Crystal	Symmetry	System	Functional	Result
filled beta-cristobalite-type CsN$_{2}$Ta	-	-	HSE06+BSE	median optical excitation energy 4.456 eV
strontium orthostannate	P4$_{2}$/ncm	-1% uniaxial deformation along [001]	r2SCAN	median optical excitation energy 9.442 eV; E$_{strain}$ 0.793 meV atom⁻¹; uniaxial stress (tension positive) -1.596 GPa
bismuth tantalate	I4$_{1}$/amd	-	PBEsol	median optical excitation energy 6.787 eV
SrSbO3	C2/m	-	TASK	median optical excitation energy 7.223 eV
BiCsSr	P4/nmm	pressurized to 2 GPa	mBJ	median optical excitation energy 3.869 eV
AlC$_{4}$Cs$_{2}$GaO$_{12}$	P$\bar{1}$	-2% uniaxial deformation along [100]	r2SCAN	median optical excitation energy 13.21 eV; E$_{strain}$ 2.364 meV atom⁻¹; uniaxial stress (tension positive) -2.661 GPa
Cu$_{2}$MoSe$_{4}$	I$\bar{4}$2m	-	rev-vdW-DF2	median optical excitation energy 3.028 eV; directional harmonic mean hole mass ⟨1/m$_{h}$*⟩⁻¹ 0.688 m_0; VRH shear modulus G 18.94 GPa; aggregate Young's modulus Y (VRH) 46.67 GPa; elastic stiffness coefficient c$_{11}$ 95.51 GPa
sulfur	P$\bar{1}$	pressurized to 1 GPa	r²SCAN+D3(BJ)	median optical excitation energy 6.067 eV
NaCuIn2Se4	C2	-	HSE06	median optical excitation energy 5.353 eV
AuCs$_{5}$O$_{2}$Te	P4/mmm	+0.75% uniaxial deformation along [001]	r2SCAN	median optical excitation energy 6.071 eV; E$_{strain}$ 0.206 meV atom⁻¹; uniaxial stress (tension positive) 0.250 GPa
Cl$_{6}$K$_{2}$NaY	R$\bar{3}$	-	r2SCAN	median optical excitation energy 10.19 eV
AlAsIn$_{2}$P$_{2}$	P3m1	-	r2SCAN	median optical excitation energy 4.531 eV